First-principles data

1. the aqueous cleavage of the Ge-N bond of GeF3-NH2 (a cluster model of the oxidised surface of a nitride of Ge) by HF with H3O⁺, 3 further explicit waters, etchant at 1 mol/L, its parts already together, associative path: ωB97M-V/C-PCM//B3LYP-D4 (remark: this method missed its lab check) free-energy change at 25 °C on going from the separated reactants to the fourth transition state (in which Ge–N breaks and H is transferred) 19.4 kJ/mol, ΔG of the product complex vs. separated reactants (25 °C) -124.4 kJ/mol
2. the aqueous cleavage of the Si-O bond of SiF-O at a corner of the prism Si6O9, on the edge between its two triangles, whose other corners bear H (a cluster model of SiO2) by acid hydrolysis with H3O⁺, 3 further explicit waters, etchant at 1 mol/L, associative path: PBE0-D3(BJ)/SMD//B3LYP-D4 (remark: this method missed its lab check; a structure keeps a stray imaginary mode; probably too high, as the hydronium must stay beside the bond) Gibbs free energy of the fourth transition state (Si-O bond cleavage) relative to the separated reactants at 25 °C 110.6 kJ/mol
3. splitting of Zr(OH)F2-OZr(OH)3 (ZrO2 model cluster) at the Zr–O bond by H2O2 (its O–O bond remaining unbroken) under aqueous conditions, 3 further explicit waters, etchant at 1 mol/L, a path on which the metal first binds the new group: ωB97M-V/SMD//B3LYP-D4 (remark: this method missed its lab check; includes the metal's uptake of water; the metal may hold too few waters; forms with a further bridge, which can be much lower, were left out) Gibbs free energy of the fourth transition state (Zr-O bond cleavage) relative to the separated reactants at 25 °C -61.2 kJ/mol, ΔG of the product complex vs. separated reactants (25 °C) -88.1 kJ/mol
4. Si–P bond cleavage of the SiF3–PH2 cluster (P-doped Si model) by HF2⁻ in water, 3 further explicit waters, etchant at 1 mol/L, associative path: ωB97M-V/SMD//B3LYP-D4 (remark: this method missed its lab check; in ωB97M-V/SMD it lies below a neighboring minimum, so is no barrier from that side) Gibbs free energy of the fourth transition state (Si-P bond cleavage) relative to the separated reactants at 25 °C -111.1 kJ/mol
5. the aqueous cleavage of the Si-O bond of SiF3-OSi(OH)3 (a cluster model of SiO2) by H3PO4, 2 further explicit waters, etchant at 1 mol/L, associative path: ωB97M-V/C-PCM//B3LYP-D4 (remark: this method missed its lab check; the vibrations don't confirm a saddle) Gibbs free energy of the fourth transition state (Si-O bond cleavage) relative to the separated reactants at 25 °C 51.9 kJ/mol
6. the aqueous cleavage of the Si-P bond of SiH2(OH)-PH2 (a cluster model of phosphorus-doped silicon) by HF with H3O⁺, 3 further explicit waters, etchant at 1 mol/L, its parts already together, associative path: r²SCAN-D4/SMD//B3LYP-D4 (remark: this method missed its lab check) Gibbs energy of the fourth transition state relative to the separated reactants (Si-P breaks, Si-O breaks and H transfer, 25 °C) -1.2 kJ/mol, ΔG of the product complex vs. separated reactants (25 °C) -64.4 kJ/mol
7. cleavage of the Si–N bond in the silicon nitride model cluster Si(NH2)2F-NHSiH3 by aqueous HF2⁻ in the presence of NH4⁺, 3 further explicit waters, etchant at 1 mol/L, its parts already together, associative path: LC-ωPBE-D3(BJ)/SMD//B3LYP-D4 (remark: this method missed its lab check) Gibbs free energy change at 25 °C from the separated reactants to transition state 4 (H-transfer step) -50.9 kJ/mol, free energy of the adduct INT4 relative to the isolated reactants at 25 °C -71.2 kJ/mol, Gibbs energy of the hydrogen-transfer transition state TS5 referenced to infinitely separated reactants at 25 °C -32.0 kJ/mol, Gibbs energy change from the separated reactants to the fifth intermediate (adduct) at 25 °C -60.7 kJ/mol, Gibbs free energy of TS6 (Si-N bond cleavage) relative to the separated reactants at 25 °C -26.7 kJ/mol
8. acid hydrolytic scission of the B–N bond in B(NH2)2–NHB(NH2)2 by H3O⁺ in water (boron nitride cluster model), 3 further explicit waters, etchant at 1 mol/L, associative path: LC-ωPBE-D3(BJ)/SMD//B3LYP-D4 (remark: this method missed its lab check; in ωB97M-V/SMD it lies below a neighboring minimum, so is no barrier from that side) Gibbs free energy change at 25 °C from the separated reactants to transition state 4 (H-transfer step) -37.9 kJ/mol, Gibbs energy of the hydrogen-transfer transition state TS5 referenced to infinitely separated reactants at 25 °C -37.7 kJ/mol
9. the aqueous cleavage of the Hf-O bond of HfF3-OHf(OH)3 (a cluster model of HfO2) by H2O2 (keeping its O-O bond), 3 further explicit waters, etchant at 1 mol/L, a path on which the metal first binds the new group: ωB97M-V/C-PCM//B3LYP-D4 (remark: this method missed its lab check; includes the metal's uptake of water; the metal may hold too few waters; forms with a further bridge, which can be much lower, were left out) Gibbs free energy of the fourth transition state (Hf-O bond cleavage) relative to the separated reactants at 25 °C -124.1 kJ/mol, ΔG of the product complex vs. separated reactants (25 °C) -148.7 kJ/mol
10. aqueous reaction Si(NH2)F2-N(SiH3)2 + H3PO4 + H3O⁺ (Si–N cleavage, silicon nitride cluster model), 3 further explicit waters, etchant at 1 mol/L, its parts already together, associative path: LC-ωPBE-D3(BJ)/SMD//B3LYP-D4 (remark: this method missed its lab check; in ωB97M-V/SMD it lies below a neighboring minimum, so is no barrier from that side) Gibbs free energy change at 25 °C from the separated reactants to transition state 4 (H-transfer step) -67.3 kJ/mol
11. the aqueous cleavage of the Si-N bond of Si(NH2)(OH)2-N(SiH3)2 (a cluster model of silicon nitride) by HO2⁻ (keeping its O-O bond), 3 further explicit waters, etchant at 1 mol/L, associative path: r²SCAN-D4/SMD//B3LYP-D4 (remark: this method missed its lab check; in ωB97M-V/SMD it lies below a neighboring minimum, so is no barrier from that side) Gibbs free energy change at 25 °C from the separated reactants to transition state 4 (H-transfer step) 25.1 kJ/mol
12. breaking of the Si–N bond by an aqueous H2F3⁻ ion in a Si(OSiH3)(NH2)2-NHSiH3 cluster representing silicon oxynitride, 3 further explicit waters, etchant at 1 mol/L, associative path: PBE0-D3(BJ)/SMD//B3LYP-D4 (remark: this method missed its lab check; in ωB97M-V/SMD it lies below a neighboring minimum, so is no barrier from that side) Gibbs free energy change at 25 °C from the separated reactants to transition state 4 (H-transfer step) -43.1 kJ/mol
13. H3PO4/H3O⁺ pathway for Si–O cleavage of the SiO_xN_y model cluster Si(NH2)2(OH)-OSiH3 in water, 3 further explicit waters, etchant at 1 mol/L, its parts already together, associative path: r²SCAN-D4/SMD//B3LYP-D4 (remark: this method missed its lab check; in ωB97M-V/SMD it lies below a neighboring minimum, so is no barrier from that side) Gibbs free energy change at 25 °C from the separated reactants to transition state 4 (H-transfer step) -38.1 kJ/mol, relative Gibbs energy of transition state 6 (separated reactants = 0), H transfer, 25 °C -85.3 kJ/mol, Gibbs energy of the seventh transition state relative to the separated reactants, H transfer, 25 °C -67.1 kJ/mol
14. HF2⁻ attack on a Sc(OH)F(H2O)-OSc(OH)2(H2O) cluster representing Sc2O3 with Sc–O bond rupture in aqueous medium, 3 further explicit waters, etchant at 1 mol/L, a path on which the metal first binds the new group: LC-ωPBE-D3(BJ)/SMD//B3LYP-D4 (remark: this method missed its lab check; includes the metal's uptake of water; the metal may hold too few waters; forms with a further bridge, which can be much lower, were left out) Gibbs free energy of the fourth transition state (Sc-O bond cleavage) relative to the separated reactants at 25 °C -86.7 kJ/mol, ΔG of the product complex vs. separated reactants (25 °C) -115.0 kJ/mol
15. aqueous-phase Si–N bond cleavage by H2O, aided by NH3, in the SiO_xN_y model cluster Si(OSiH3)2(NH2)-NHSiH3, 3 further explicit waters, etchant at 1 mol/L, associative path: ωB97M-V/C-PCM//B3LYP-D4 (remark: this method missed its lab check) Gibbs free energy change at 25 °C from the separated reactants to transition state 4 (H-transfer step) 63.0 kJ/mol, free energy of the adduct INT4 relative to the isolated reactants at 25 °C 41.4 kJ/mol, Gibbs free energy of the fifth transition state (Si–N bond cleavage) relative to the separated reactants at 25 °C 43.5 kJ/mol, ΔG of the product complex vs. separated reactants (25 °C) -12.2 kJ/mol
16. neutral Si–O bond hydrolysis in Si(OSiH3)(OH)2–OSiH3 (SiO2 cluster model) in water, 4 further explicit waters, in pure water, associative path: ωB97M-V/SMD//B3LYP-D4 (remark: this method missed its lab check) Gibbs free energy of the fourth transition state (Si-O bond cleavage) relative to the separated reactants at 25 °C 70.9 kJ/mol, ΔG of the product complex vs. separated reactants (25 °C) 31.3 kJ/mol